[HSE06-D3(BJ)//r²SCAN+rVV10] α-cristobalite SiO2(101) with 4.9 single silanols per nm², reaction O-H* + Ti(C5Me5)(OMe)3 → O-Ti(OMe)3* + C5Me5H (first ligand exchange), 1.63 nm² cell (remark: not checked against measurements): adsorption energy before reaction (negative if bound) = -1.39 eV, reaction energy (from the separated reactants to the separated products) = -0.82 eV, reaction energy (from the separated reactants to the separated products, at the best site found) = -0.87 eV, reaction energy (from the separated reactants to the adsorbed products, before desorption) = -0.82 eV, desorption energy of the gaseous product = -0.01 eV
[HSE06-D3(BJ)//r²SCAN+rVV10 with a CCSD(T) cluster correction] Ge(111) surface with each topmost Ge atom bonded to one H atom, etch step (*Ge)SiH3 + H2O(g) → *GeH + SiH3(OH)(g) (H2O breaking the last Si-Ge back bond), A_cell = 1.25 nm² (remark: not checked against measurements): adsorption energy before reaction (negative if bound) = -0.10 eV, reaction energy (from the separated reactants to the separated products) = -0.33 eV, reaction energy (from the separated reactants to the adsorbed products, before desorption) = -0.57 eV, desorption energy of the gaseous product = 0.25 eV
[r²SCAN+rVV10] α-AlF3(01-12) with one added AlF3 unit, ligand transfer F* + BCl3 → Cl* + BFCl2, which hands Cl to the added Al atom (originally bonded to 5 F; already with 1 Cl in place of as many F), 1.92 nm² cell (remark: not checked against measurements): adsorption energy before reaction (negative if bound) = -1.11 eV, reaction energy (from the separated reactants to the separated products) = -0.04 eV, reaction energy (from the separated reactants to the adsorbed products, before desorption) = -0.72 eV, desorption energy of the gaseous product = 0.68 eV
[RPBE//r²SCAN+rVV10] CaF2 (111) surface, ligand transfer F* + TiCl4 → Cl* + TiFCl3, which hands Cl to a top Ca atom (originally bonded to 7 F), 1.52 nm² slab cell (remark: not checked against measurements): adsorption energy before reaction (negative if bound) = 0.15 eV, reaction energy (from the separated reactants to the separated products) = -0.24 eV, reaction energy (from the separated reactants to the adsorbed products, before desorption) = -0.06 eV, desorption energy of the gaseous product = -0.18 eV
[r²SCAN+rVV10] fluorinated β-Ga2O3(010), with 11.6 F per nm², ligand transfer F* + SiH2Cl2 → Cl* + SiH2FCl, which hands Cl to a top Ga atom (originally bonded to 3 F and 2 O), 1.37 nm² cell (remark: not checked against measurements; the surface is metastable, as it has a lower form): adsorption energy before reaction (negative if bound) = -0.88 eV, reaction energy (from the separated reactants to the adsorbed products, before desorption) = -0.95 eV
[HSE06-D3(BJ)//r²SCAN+rVV10] Si0.5Ge0.5(100)-(2×1) surface, each dimer atom capped by one F, etch step F2(g) → F (on a further Ge) + F (on a further Si), with the surface's Ge-Si parted (the first reaction of F2 near the Si-Ge back bond of (*Ge)SiF3; once the site has reacted with 2 F2), near the site: one Ge atom starts bonded to Si at 2.36, Ge at 2.43, Ge at 2.44, Ge at 2.45 Å, 1.22 nm² cell (remark: not checked against measurements; one random arrangement of the alloy): adsorption energy before reaction (negative if bound) = -0.04 eV, reaction energy (from the separated reactants to the product) = -7.36 eV
[HSE06-D3(BJ)//r²SCAN+rVV10] β-Si3N4(0001) with 6.0 NH2 and 6.0 NH per nm², reaction N-H* + VCl4 → N-VCl3* + HCl (first ligand exchange), 1.50 nm² cell (remark: not checked against measurements): adsorption energy before reaction (negative if bound) = -1.16 eV
[RPBE//r²SCAN+rVV10] θ-TaN(0001), with a full layer of NH in the places of the next N, reaction N-TaCl4* + H → N-TaCl3* + HCl (ligand's removal by a hydrogen atom; following N-H* + TaCl5 → N-TaCl4* + HCl; the grafted Ta is bonded to one N of the surface), in-plane supercell area 0.89 nm² (remark: not checked against measurements; its electronic state is in doubt): adsorption energy before reaction (negative if bound) = 0.08 eV
[r²SCAN+rVV10] H-covered GaN(0001), reaction AlCH3(g) + H* → AlH(CH3)* (insertion in a surface bond) at a surface Ga atom, H on three top atoms in four, 1.05 nm² cell (remark: not checked against measurements): adsorption energy before reaction (negative if bound) = -3.02 eV, reaction energy (from the separated reactants to the product) = -2.53 eV
[RPBE//r²SCAN+rVV10] TiN(111), with a full layer of NH in the places of the next N, reaction N-H* + BCl3 → N-BCl2* + HCl (first ligand exchange), 0.93 nm² cell (remark: not checked against measurements; that state lies past the path's highest saddle): adsorption energy before reaction (negative if bound) = 0.16 eV
[r²SCAN+rVV10] Si(110), with one H on each top Si atom, reaction Si-H* + SiH3(NiPr2) → Si-SiH3* + HNiPr2 (ligand exchange on a hydrogen-ended surface), 1.25 nm² cell (remark: not checked against measurements): adsorption energy before reaction (negative if bound) = -0.44 eV, reaction energy (from the separated reactants to the separated products) = 0.07 eV, reaction energy (from the separated reactants to the adsorbed products, before desorption) = -0.21 eV, desorption energy of the gaseous product = 0.28 eV
[HSE06-D3(BJ)//r²SCAN+rVV10] unpassivated GaSb(110) surface, etch step *SbH + HF(g) → F (on 1 Ga) + *SbH-H (HF splitting its H-F bond; once the site has reacted with 1 HF), A_cell = 1.58 nm² (remark: not checked against measurements): adsorption energy before reaction (negative if bound) = -0.62 eV, reaction energy (from the separated reactants to the product) = 0.06 eV, energy of the same dissociation (from the separated reactants to its lowest product found, which may be bonded otherwise than in the equation) = -0.32 eV